Simulation summary

Crystal; Symmetry; Case; Theory; Remark; Result
monoclinic C₆H₁₂; P2₁/c, No. 14; -; r2SCAN+rVV10; -; theoretical band gap 7.0 eV
monoclinic C₈H₁₀Sb₂; P2₁/c, No. 14; -; CHGNet 0.3.0+D3(BJ) (machine-learned potential); "doubtful: it relaxed to a cell whose proportions differ from the given one's by over 8%; without LO-TO splitting"; highest zone-center phonon 2955 cm⁻¹
Ru2NiAl2; I4mm; -1.2% uniaxial strain along [001]; GGA-PBEsol; -; volume 13 Å³ per atom
tetragonal FeCo₂PdNi₄; P4̄m2, No. 115; -; EAM (force field); -; lowest optical phonon at the zone centre (negative if imaginary) 127.7 cm⁻¹
monoclinic KAgO₂; C2/c, No. 15; -; HSE; -; volume 20 Å³ per atom
tetragonal K₂Ba₂SbBi; P4mm, No. 99; -; HSE; -; theoretical band gap 1.1 eV
trigonal Hf₂NbSe₃Te₃; P3m1, No. 156; -; LAK; -; density of states within about 0.2 eV of the Fermi level 0.414 states/eV per atom
triclinic Li₂ZnBr₂I₂; P1, No. 1; -; r²SCAN; -; electron effective mass 0.42 electron masses
monoclinic Mg₃S₂Se; Cm, No. 8; -; PET-OMAD-S+D3(BJ) (machine-learned potential); -; energy relative to the Cc order 2.479 meV/atom
GaPd6Te; P4/mmm; -; r2SCAN+SOC; -; density of states within about 0.2 eV of the Fermi level 0.514 states/eV per atom
Sn4GeTe5; I4; +3% biaxial strain in the (001) plane, other dimensions held; r²SCAN; -; "mean distance to the nearest neighbour 2.946 Å; shortest distance from Te to its first shell of neighbours 2.756 Å; longest distance from Te to its first shell of neighbours 3.618 Å"
O; Cmme; -; HSE06+D3; -; electron effective mass 0.80 electron masses